compound & case & method & remark & result \\
\hline
dried amorphous SiO2 surface with strained, exposed Si and a free OH density of 1.4 nm⁻² & C atom (bonded to 3 H and C; 1.8 Å below the adsorbate-free surface's top heavy atom) of intact adsorbed Hf(MeCp)2Me(OMe), coverage 0.69 per nm² & HSE06 ΔSCF on r2SCAN+rVV10 geometries & its lab check passed, but had no case like this; one small patch, and a learned potential made the glass; the surface is metastable, as it has a lower form & C 1s core-level binding energy (CLBE, from the surface's pre-adsorption vacuum level, aligned to one measured peak) 289.83 eV \\
hydroxylated monoclinic HfO2(-111), with 2.3 terminal OH and 2.3 bridging OH per nm² & C atom (in C2H7N, which has no bond to the surface; bonded to 3 H and N; one of 2 alike) of reacted Hf(NMe2)4 (split into C6H18HfN3 (on Hf and O) and C2H7N (with H from the slab, with no bond to the surface)), coverage 0.76 per nm² & HSE06 ΔSCF on r2SCAN+rVV10 geometries & its lab check passed, but had no case like this; other products may be lower & C 1s core-level binding energy (CLBE, from the surface's pre-adsorption vacuum level, aligned to one measured peak) 290.80 eV \\
pristine Ru(0001) & C atom (in C2H6In; bonded to 3 H and In; one of 2 alike) of the adsorbed product of the step InMe3 → InMe2* + Me*, coverage 0.99 per nm² & PBEsol ΔSCF on r2SCAN+rVV10 geometries & its lab check passed, but had no case like this; the product may have lower forms & C 1s core-level binding energy relative to E_F (calibrated against one experimental peak) 282.91 eV \\
Mo(110)-(2×1) with 0.5 ML of O in threefold hollow sites & C atom (in CH3; bonded to 3 H, and to 3 Mo of the surface) of reacted AlMe3 (split into C2H6Al (on O) and CH3 (on Mo)), coverage 0.89 per nm² & PBEsol ΔSCF on r2SCAN+rVV10 geometries & its lab check passed, but had no case like this; other products may be lower & C 1s core-level binding energy relative to E_F (calibrated against one experimental peak) 283.86 eV \\
bare α-Al2O3(0001) & C atom (bonded to 3 H and C) of intact adsorbed acetic acid, coverage 0.73 per nm² & PBEsol ΔSCF on r2SCAN+rVV10 geometries & at best metastable, as a reacted form is lower & C 1s core-level binding energy (CLBE, from the surface's pre-adsorption vacuum level, aligned to one measured peak) 291.13 eV \\